Simulation summary

Task: estimate the SevenNet-0 (machine-learned potential) result for a (1 1 0) slab of Pt-Mn compound PtMn (P4/mmm, no. 123) (10.1 Å thick) (remark: not the ground state).
Answer: surface energy per unit area 1.24 J m⁻²

Task: estimate the MACE-MPA-0 (machine-learned potential) result for Bi substituting for Sn in SnGe4Si (P1) (1 in 6).
Answer: energy of substitution 0.51 eV

Q: What does PET-OMat-S (machine-learned potential) give for the iron cobalt boride FeCoB$_2$ (P2$_1$/m, no. 11)?
A: The average volume per atom is 7.8 Å3/atom.

Task: estimate the DFT (PBE) result for NdO (Fm-3m).
Answer: average band velocity magnitude at E$_F$ 1.529 10⁵ m/s and largest local spin magnetic moment μ$_{spin}$ 3.210 Bohr magnetons

Q: What does PBE+D3(BJ) give for a nanosheet of titanium vanadium sulfide TiVS$_4$ (P2/m, no. 10) (2-layer slab)?
A: The average nearest-neighbour interatomic distance is 2.360 Å, the height difference Δz between the highest and lowest atoms is 8.541 Å and the average interlayer distance d is 5.594 Å.

Task: estimate the RPBE result for a (1 1 0) slab of aluminum nitride (F$\bar{4}$3m, no. 216) (9.3 Å thick).
Answer: valence band maximum below the vacuum level 5.46 eV
Experimentally, AlN (P63mc) has an ionisation energy of 9.5 eV (air-exposed epitaxial film, unchanged after sputter and anneal, synchrotron ARUPS).

Task: estimate the DFT (PBE) result for the lanthanum nickel germanide LaNi$_2$Ge$_2$ (I4/mmm, no. 139).
Answer: DOS near E$_F$ (about ±0.2 eV) 0.787 states/eV per atom

Q: What does SCAN give for GaTeCl (Pnnm, no. 58)?
A: The m$_e$* is 0.47 m0.

Q: What does MACE-MPA-0 (machine-learned potential) give for a (1 1 0) slab of chalcopyrite copper gallium selenide (9.9 Å thick)?
A: The surface energy per unit area is 0.37 J m⁻².

Q: What does HSE06@PBE give for GaAlN2 (Pmc21)?
A: The theoretical largest energy gap near the Fermi level is 4.133 eV and the theoretical HOMO-LUMO gap is 4.133 eV.

Q: What does PET-OMat-S (machine-learned potential) give for the hafnium chromium nitride Hf$_2$CrN$_3$ (P$\bar{3}$m1, no. 164)?
A: The bulk modulus K is 248 GPa.

Task: estimate the SevenNet-0 (machine-learned potential) result for LaSi2TaO8 (I-4m2).
Answer: average volume per atom 12.1 Å3/atom

Task: estimate the DFT (PBE) result for a (1 0 0) slab of zirconium oxide (P4$_2$/nmc, no. 137) (3.6 Å thick) (remark: doubtful: it includes the strain energy of another functional's geometry).
Answer: surface energy per unit area 0.83 J m⁻²
As measured, ZrO2 (tetragonal, P42/nmc) has a mean surface energy of 0.9 J/m² (nanostructure, surface enthalpy, nanocrystalline samples, area from XRD crystallite size, oxide melt solution calorimetry).

Q: What does DFT (PBE) give for the (11-20) surface of WSiC2 (P3m1) (4.6 Å film)?
A: The work function is 4.39 eV.

Q: What does HSE06@PBE give for a (11$\bar{2}$0) slab of lithium yttrium sulfide LiYS$_2$ (R$\bar{3}$m, no. 166) (7.7 Å thick)?
A: The CBM depth below vacuum is 2.37 eV.

Q: What does DFT (LDA) give for an indium-on-zinc substitution ($\mathrm{In_{Zn}}$) in a sheet of zinc thiogallate (1-in-4 replacement)?
A: The work function is 3.97 eV.

Task: estimate the DFT (PBE) result for a neutral vacancy on the aluminum sublattice ($\mathrm{V_{Al}}$) (next to 1 As and 3 Sb) in Al$_4$PAsSb$_2$ (R3m, no. 160) (32-atom cell, μ$_i$ = μ$_i$(pure element)).
Answer: energy of formation 2.09 eV

Task: estimate the DFT (r2SCAN) result for the Co-Ni-Al compound Co$_3$NiAl$_4$ (Im$\bar{3}$m, no. 229).
Answer: DOS near E$_F$ (about ±0.4 eV) 0.363 states/eV per atom, degree of spin polarisation around E$_F$ 31.26 % and largest local spin magnetic moment μ$_{spin}$ 0.716 Bohr magnetons

Task: estimate the DFT (LDA) result for a nanosheet of ferric oxychloride (Pmmn, no. 59) (1 layer thick) (remark: not the ground state).
Answer: magnetic moment 1.24 μ_B/atom

Task: estimate the PBE+D3(BJ) result for V substituting for Mo in WMoS4 (P-6m2) (25% V).
Answer: unit cell dimension a 3.157 Å, unit cell dimension c 11.94 Å, mean dopant-site bond length (CN = 6) 2.344 Å and change in cell volume per atom -1.144 %

Task: estimate the DFT (PBE) result for TiHf$_3$CN$_3$ (P4mm, no. 99).
Answer: DOS near E$_F$ (about ±0.4 eV) 0.317 states/eV per atom

Q: What does AM05 give for NbV2Si6 (C222)?
A: The DOS near E$_F$ (about ±0.2 eV) is 0.489 states/eV per atom.

Task: estimate the DFT (PBE) result for a (1 1 0) slab of β-brass (ZnCu) (Pm$\bar{3}$m, no. 221) (8.2 Å thick) (remark: doubtful: it includes the strain energy of another functional's geometry).
Answer: surface energy per unit area 1.05 J m⁻²

Q: What does DFT (LDA) give for a (11$\bar{2}$0) slab of Si$_2$GeSn (P3m1, no. 156) (4.0 Å layer with hydrogen surface passivation)?
A: The valence band maximum below the vacuum level is 5.57 eV.